First-principles data

compound; space group; system; functional; remark; result
I₅In₄Tl; R3̄m, #166; neutral I monovacancy (site 3 of 3), pure-element reservoirs, 30-atom supercell; WC; doubtful: it includes the strain energy of another functional's geometry; defect formation energy 3.0 eV
ScPdNi4; F-43m; Zr substituting for Sc, 1 in 4; optPBE-vdW; -; density of states within about 0.4 eV of the Fermi level 1.294 states/eV per atom